{"formula": "RhSnTe2", "sg": "R-3m", "xc": "DFT (r2SCAN)", "formation energy [eV/atom]": -0.2}
{"formula": "CsPd4Al2Te2", "sg": "I4/mmm", "xc": "r²SCAN+rVV10", "calculated band gap [eV]": 0.0}
{"formula": "BaLaPt", "sg": "Cmcm", "xc": "DFT (PBE)", "density [g/cm³]": 7.01, "energy above competing phases [meV/atom]": 69, "cohesive energy [eV/atom]": 4.59, "states at Fermi level [per eV per atom]": 1.15}
{"formula": "AgMo6S8", "sg": "R-3", "xc": "DFT (r2SCAN)", "formation energy [eV/atom]": -0.8}
{"formula": "zinc-doped GaP with a dopant concentration of 10^17.2 cm⁻³, annealed at 500 °C after growth at 500 °C, an anion share of 0.6 and a hydrogen partial pressure of 10^−2 bar", "xc": "r²SCAN", "remark": "an upper limit", "log10 of the compensating charge per cm³": 12}
{"formula": "Ca2ErCuH2", "sg": "P4mm", "xc": "DFT (r2SCAN)", "formation energy [eV/atom]": -0.4}
{"formula": "La2Zr2O7", "sg": "Fd-3m", "xc": "PBEsol, quasi-harmonic to first order", "mean linear thermal expansion at 300 K by PBEsol [10⁻⁶/K]": 10.3, "mean linear thermal expansion from 300 to 1000 K by PBEsol [10⁻⁶/K]": 11.4, "mean Grüneisen parameter at 300 K by PBEsol": 2.14, "observed": "linear thermal expansion coefficient 9.5 10⁻⁶/K (mean value)"}
{"formula": "cubic CaF2", "xc": "PBEsol ΔSCF", "Stokes shift of Ce³⁺ [eV]": 0.09}
{"formula": "LiCu2I3", "sg": "Imm2", "xc": "hybrid DFT (HSE06)", "calculated band gap [eV]": 3.3}
{"formula": "Si: the Si(001) surface with 2 As and 4 H added, structure 96de44", "xc": "PBEsol", "energy from the start [eV]": -0.17}
{"formula": "Cs3NbF8", "sg": "I-42m", "xc": "DFT (r2SCAN)", "depth of the self-trapped hole's level [eV]": 3.93, "hole self-trapping energy [eV]": 1.62}
{"formula": "monoclinic Cu2SiS3", "sg": "Cc", "xc": "r²SCAN+rVV10", "net magnetic moment [μB/atom]": 0.0}